Q: What does r²SCAN shifted to the HSE06 gap + SOC give for Sr2RaPo3 [#164]?
A: The n(E ⊥ c) at 589 nm is 3.13 and the refractive index n in the crystallographic c direction at λ = 589 nm is 3.18.

Q: What does r²SCAN+rVV10 shifted to the HSE06 gap give for RbYZnCl6 [P-31c]?
A: The n(E ⊥ c) at 589 nm is 1.70 and the refractive index n in the crystallographic c direction at λ = 589 nm is 1.68.

Q: What does r²SCAN shifted to the HSE06 gap give for TiP2O7 [#14]?
A: The n(589 nm, E ⊥ ab) is 1.74, the real part of the refractive index for E ∥ a at 589 nm is 1.82 and the n_b(589 nm) is 1.83.

Q: What does r²SCAN shifted to the HSE06 gap give for K4NpO2(SO4)2Cl [P2/c]?
A: The n_b(589 nm) is 1.53, the refractive index at 40° from [001] at a wavelength of 589 nm is 1.54 and the refractive index for 589 nm light polarised at an angle of 15° to the a-axis is 1.63.

Task: estimate the r²SCAN shifted to the HSE06 gap + SOC result for AgScTe2 [P-3m1].
Answer: n(E ⊥ c) at 589 nm 4.61 and refractive index n in the crystallographic c direction at λ = 589 nm 3.76

Task: estimate the r²SCAN+rVV10 shifted to the HSE06 gap result for Rb2CsTeF [#123].
Answer: n(E ⊥ c) at 589 nm 2.04 and refractive index n in the crystallographic c direction at λ = 589 nm 2.05

Q: What does r²SCAN shifted to the HSE06 gap give for monoclinic VAg3O4?
A: The real part of the refractive index for E ∥ a at 589 nm is 2.46, the n_b(589 nm) is 2.50 and the n(589 nm, E ⊥ ab) is 2.60.

Task: estimate the r²SCAN+rVV10 shifted to the HSE06 gap result for C5H15NO6P2 [P-1].
Answer: index of refraction at 589 nm along a principal axis tilted 32° from b 1.58, refractive index at 31° from [001] at a wavelength of 589 nm 1.59 and refractive index at 59° from [001] at a wavelength of 589 nm 1.60

Q: What does r²SCAN shifted to the HSE06 gap give for KCsGeF6 [#149]?
A: The n(E ⊥ c) at 589 nm is 1.37 and the refractive index n in the crystallographic c direction at λ = 589 nm is 1.36.

Task: estimate the r²SCAN shifted to the HSE06 gap result for BiAc2H3 [#12].
Answer: n_b(589 nm) 3.56, refractive index for 589 nm light polarised at an angle of 5° to the a-axis 3.65 and index of refraction at 589 nm almost perpendicular to the ab-plane 4.23

Task: estimate the r²SCAN shifted to the HSE06 gap result for Cs3PO3F2 [Fmm2].
Answer: real part of the refractive index for E ∥ a at 589 nm 1.59, n_b(589 nm) 1.59 and refractive index n in the crystallographic c direction at λ = 589 nm 1.58

Q: What does r²SCAN+rVV10 shifted to the HSE06 gap give for C14H11N3S [C2]?
A: The refractive index for 589 nm light polarised at an angle of 48° to the a-axis is 1.94, the n_b(589 nm) is 1.95 and the refractive index at 17° from [001] at a wavelength of 589 nm is 2.04.

Task: estimate the r²SCAN shifted to the HSE06 gap result for IrSrO4 [#36].
Answer: real part of the refractive index for E ∥ a at 589 nm 4.89, n_b(589 nm) 3.28 and refractive index n in the crystallographic c direction at λ = 589 nm 3.33

Q: What does r²SCAN+rVV10 shifted to the HSE06 gap give for NaSrI3 [P-6]?
A: The n(E ⊥ c) at 589 nm is 1.86 and the refractive index n in the crystallographic c direction at λ = 589 nm is 1.93.

Q: What does r²SCAN+rVV10 shifted to the HSE06 gap give for BAsSe4 [I-4]?
A: The n(E ⊥ c) at 589 nm is 3.58 and the refractive index n in the crystallographic c direction at λ = 589 nm is 3.54.

Task: estimate the r²SCAN+rVV10 shifted to the HSE06 gap result for C10H6Cl2N2O2 [P21/c].
Answer: refractive index for 589 nm light polarised at an angle of 50° to the a-axis 1.80, n_b(589 nm) 1.81 and refractive index at 27° from [001] at a wavelength of 589 nm 2.12

Task: estimate the r²SCAN+rVV10 shifted to the HSE06 gap result for HfDy3Rb3Se8 [#166].
Answer: n(E ⊥ c) at 589 nm 2.60 and refractive index n in the crystallographic c direction at λ = 589 nm 2.34

Task: estimate the r²SCAN shifted to the HSE06 gap result for Ba(SCN)Cl [P21/m].
Answer: refractive index at 25° from [001] at a wavelength of 589 nm 1.73, n_b(589 nm) 1.74 and refractive index for 589 nm light polarised at an angle of 15° to the a-axis 2.18

Task: estimate the r²SCAN shifted to the HSE06 gap result for TaSc3O7 [#20].
Answer: real part of the refractive index for E ∥ a at 589 nm 2.14, n_b(589 nm) 2.16 and refractive index n in the crystallographic c direction at λ = 589 nm 2.07

Q: What does r²SCAN+rVV10 shifted to the HSE06 gap give for Te6O11Cl2 [#63]?
A: The real part of the refractive index for E ∥ a at 589 nm is 2.30, the n_b(589 nm) is 2.36 and the refractive index n in the crystallographic c direction at λ = 589 nm is 2.26.

Q: What does r²SCAN shifted to the HSE06 gap give for Tm2ErNa3S6 [#12]?
A: The n(589 nm, E ⊥ ab) is 2.21, the n_b(589 nm) is 2.35 and the real part of the refractive index for E ∥ a at 589 nm is 2.35.

Task: estimate the r²SCAN shifted to the HSE06 gap result for Cu2YErO2S2 [#99].
Answer: n(E ⊥ c) at 589 nm 2.65 and refractive index n in the crystallographic c direction at λ = 589 nm 2.52

Task: estimate the r²SCAN shifted to the HSE06 gap result for Sr2TiO9As2 [#9].
Answer: refractive index at 22° from [001] at a wavelength of 589 nm 1.86, n_b(589 nm) 1.87 and refractive index for 589 nm light polarised at an angle of 53° to the a-axis 1.95

Task: estimate the r²SCAN shifted to the HSE06 gap result for BiLuO3 [#15].
Answer: n_b(589 nm) 2.17, refractive index at 20° from [001] at a wavelength of 589 nm 2.22 and refractive index for 589 nm light polarised at an angle of 38° to the a-axis 2.23